Computed values

MACE-MPA-0 (machine-learned potential) gives ordered Sn0.25Si0.75 in P3m1, no. 156 (cell parameters taken from GeSi3) a Hill-averaged shear modulus GH of 29.57 GPa, a Hill-averaged Young's modulus of 82.11 GPa, an elastic modulus C11 of 156.0 GPa, an elastic modulus C12 of 101.6 GPa, an elastic modulus C13 of 94.72 GPa and an elastic modulus C33 of 216.1 GPa.
DFT (PBE) predicts that F6LaLu in P2/m, no. 10 has a Hill-averaged shear modulus GH of 30.41 GPa and a Hill-averaged Young's modulus of 80.17 GPa.